Calculated properties

monoclinic HfO2 [P21/c], La on Hf's site next to Y on Hf's site, charge -1, spin 1/2, about C1 symmetry, nucleus: Hf with 7 O at 2.03 to 2.30 Å, 4.0 Å from the atom with the most spin by r²SCAN on HSE06 geometries (remark: this charge is never the stable one) → N↑ − N↓ in the atom's Voronoi cell 0.005 electrons